DFT results

We ran DFT-LDA on the (110) surface of Cu1 Ni1 S2 Se2 (P2/m, No. 10) (11.6 Å film) and found that its E_vac − E_F is 5.09 eV.
We ran DFT-LDA on an isolated sheet of Hf2 S6 Zr1 and found that its CBM depth below vacuum is 5.47 eV.
When Ge1 N4 Si2 (Fd-3m, No. 227) is calculated with MACE-MPA-0 (machine-learned potential), the mixing energy relative to Si3N4 and Ge3N4 in the Fd-3m structure is -56.96 meV atom⁻¹.
We ran DFT-LDA on a thin film exposing the (0001) face of copper (about 13 Å thick) and found that its E_vac − E_F is 5.09 eV.
We ran DFT (PBEsol) on the (100) surface of barium tritelluride (P-42_1m, No. 113) (7.9 Å film) and found that its CBM depth below vacuum is 4.16 eV.
When Hf1 Mo1 N4 W2 (Pm, No. 6) is calculated with DFT-LDA, the E_f is -0.99 eV per atom.
We ran DFT (PBE) on Cd5 Pb1 S3 Se2 Te1 (Cm, No. 8) and found that its E_f is -0.55 eV per atom.
When a sheet of Bi3SbTeSe5 is calculated with DFT (PBEsol), the CBM depth below vacuum is 5.01 eV.
We ran PBE0 on the point defect Vac_{Al}^{0} (site 2 of 3) in Al3 Ga1 O8 Zn2 (Cm, No. 8) (28-atom cell) (remark: doubtful: the moment doesn't fit the electron count, so bands are partly filled on this k-mesh) and found that its calculated largest spacing between adjacent energy levels near the Fermi level is 3.010 eV, its calculated HOMO-LUMO energy gap ΔE_HL is 0.000 eV, its net μ_spin per cell is 2 μB and its largest on-site spin moment is 0.477 μB.
When S5 Se2 Sn4 Te1 (Cm, No. 8) is calculated with DFT-LDA, the mean density of states in a window of roughly ±0.4 eV centred on E_F is 0.185 states/eV per atom.
When HfZrTi2O8 (Pm) is calculated with DFT (PBE), the volume per atom is 19.0 A^3/atom.
When lead zirconate titanate 50/50 (Pmm2, No. 25) is calculated with DFT (PBEsol), the lattice parameter a is 4.007 angstrom, the unit-cell parameter b is 7.932 angstrom and the c is 4.274 angstrom.
When Ge substituting for In (next to 2 As and 2 P) in In2Ga4PAs5 (Pm) (1 in 4) is calculated with r2SCAN meta-GGA (remark: doubtful: it includes the strain energy of another functional's geometry), the substitution energy E_sub is 1.40 eV.
We ran r²SCAN+rVV10 on a neutral O vacancy in Ba2LaTaO6 (R-3) (30-atom cell, from the pure elements) (remark: doubtful: it includes the strain energy of another functional's geometry) and found that its defect formation enthalpy ΔH_f is 6.89 eV.
We ran r2SCAN meta-GGA on the (10-10) surface of F6 Na2 Th1 (P-62m, No. 189) (20.7 Å film) and found that its CBM depth below vacuum is 1.09 eV.
When an isolated sheet of Br3 Cl1 Cr2 I2 is calculated with DFT-LDA (remark: doubtful), the CBM depth below vacuum is 4.95 eV.
We ran DFT (PBEsol) on a neutral O interstitial in Hf3ZrO8 (Pmm2) (24-atom cell, from the pure elements) (remark: doubtful) and found that its defect formation enthalpy ΔH_f is 1.90 eV.
When the point defect N_{As} (site 5 of 6) in As8 Ga1 In7 (Pmm2, No. 25) (1 in 16) is calculated with DFT (PBEsol), the substitution energy E_sub is 1.54 eV.
We ran EAM (force field) on the (11-20) surface of Ag1 Cu1 (R-3m, No. 166) (8.3 Å film) and found that its E_surf is 1.27 J/m^2.
When Al2 As1 Ga1 N2 (P2_1, No. 4) is calculated with DFT (PBE), the bulk modulus is 129 GPa.
When Ge2 Ni1 Pd1 (Pmc2_1, No. 26) is calculated with DFT (PBEsol), the volume per atom is 14.5 A^3/atom.
When the (100) surface of Bi1 Cl2 Cu1 S1 (Cmcm, No. 63) (4.0 Å film) is calculated with DFT (PBE), the E_surf is 0.08 J/m^2.
When Al3 Ga1 Se2 Te2 (C2, No. 5) is calculated with AM05, the E_f is -0.21 eV per atom.
When the (11-20) surface of FeCoNi (P3m1) (6.2 Å film) is calculated with rev-vdW-DF2, the net spin moment is 1.68 Bohr magnetons per atom.
When the point defect Ti_{V} in sulvanite Cu3VS4 (P-43m, No. 215) (1 in 4) is calculated with DFT (PBE), the lattice parameter a is 5.456 angstrom, the average bond length at the dopant site (4 nearest neighbors) is 2.282 angstrom and the relative change in volume per atom is 1.151 %.
We ran PBE+D3(BJ) on the point defect P_{S} (next to 3 Ga) in Ga3 In1 S2 Se2 (P3m1, No. 156) (1 in 8) and found that its lattice parameter a is 3.768 angstrom, its c is 15.70 angstrom, its average bond length at the dopant site (3 nearest neighbors) is 2.343 angstrom and its relative change in volume per atom is -0.703 %.
We ran DFT (PBEsol) on the point defect Cu_{Ni} in caesium nickel chloride (P6_3/mmc, No. 194) (12.5% Cu) and found that its largest on-site spin moment is 1.451 μB.
When the (100) surface of Al1 Ga1 In1 N3 (P2_1, No. 4) (14.7 Å film) is calculated with DFT (PBEsol), the valence band maximum below the vacuum level is 5.59 eV.
We ran PET-OMat-S (machine-learned potential) on a neutral W vacancy in Hf2WTiC4 (C2/m) (32-atom cell, from the pure elements) and found that its defect formation enthalpy ΔH_f is 5.40 eV.
When the point defect Cs_{i}^{0} in vacancy-ordered double perovskite caesium hexachloromolybdate(IV) (Fm-3m, No. 225) (36-atom cell) is calculated with DFT (PBEsol), the net μ_spin per cell is 9 μB and the largest on-site spin moment is 1.896 μB.
We ran DFT (PBE) on mercury(II) selenide (P3_221, No. 154) and found that its lattice parameter a is 4.562 angstrom and its c is 9.986 angstrom.
When the (110) surface of Ag1 Au5 (C2/m, No. 12) (5.4 Å film) is calculated with r2SCAN meta-GGA, the mean density of states in a window of roughly ±0.2 eV centred on E_F is 0.241 states/eV per atom.